DFT results

Al in Fm-3m, (001) surface, 12.0 Å film / r2SCAN / electron work function 4.32 eV [observed: work function = 4.41 eV (fcc, (001) face)]
AlIn7As3Sb5 in P3m1, B_Al center, 1 in 4 / LDA (remark: doubtful: it includes the strain energy of another functional's geometry) / substitutional energy 3.30 eV
AlPdPtMg in F-43m / HSE06 / density of states within about 0.2 eV of the Fermi energy 0.311 states/eV per atom / mean Fermi velocity ⟨vF⟩ 10.66 10⁵ m/s
CsRbY2Se4 in P-6m2, (11-20) surface, 6.3 Å film / N12-SX / VBM depth below vacuum 4.27 eV
MgB2C2 in Pnnm, (001) slab, 9.7 Å film / mBEEF / electron affinity 3.56 eV
Sn3Pt2 in P63/mmc, Lu_Sn center (10-fold site), 4.17% Lu / mBEEF / density of states within about 0.4 eV of the Fermi energy 0.303 states/eV per atom
cadmium oxide (CdO) in P3m1, In_Cd center (site 2 of 6), 1 in 24 / LDA (remark: doubtful: it includes the strain energy of another functional's geometry) / substitutional energy -1.44 eV
InCdRbCl6 in P312, neutral Cl_i center, 27-atom cell / DD-RSH-CAM / theoretical widest DOS gap near the Fermi level EF 5.181 eV / theoretical E_gap (HOMO-LUMO) 5.181 eV / total magnetic moment per cell 1 Bohr magnetons / maximum local spin moment 0.612 Bohr magnetons
BiSb2GaTe6 in Cm, 2D sheet, 1 layer / HSE03 / theoretical energy gap 0.74 eV
LaBaSi2 in Cmcm / MACE-MPA-0 (machine-learned potential) / cell volume per atom 28.7 Å³/atom
Zn5PdMg2 in I4/mmm / r2SCAN+rVV10 / density of states within about 0.4 eV of the Fermi energy 0.288 states/eV per atom
ScLa4 in I4/mmm / PBEsol (remark: without LO-TO splitting) / highest optical phonon frequency at Γ 140 1/cm
WMo2Se2Te4 in P-6m2, neutral H interstitial, 36-atom cell, from the pure elements / LDA (remark: doubtful: it includes the strain energy of another functional's geometry) / defect formation energy 0.34 eV
Cd2Mg2TeSe3 in C2 / HSE06 / formation energy from the elements -1.01 eV atom⁻¹
copper germanium telluride (Cu2GeTe3) in Fdd2 / HSE03 / density of states within about 0.4 eV of the Fermi energy 0.102 states/eV per atom
HP2-silicon disulfide, Cr_Si center (site 2 of 3), 1 in 12 / PBEsol+DMFT / largest lasting magnetic moment of any d shell in the paramagnetic regime 2.117 Bohr magnetons / highest instantaneous on-site magnetic moment of the d electrons 2.559 Bohr magnetons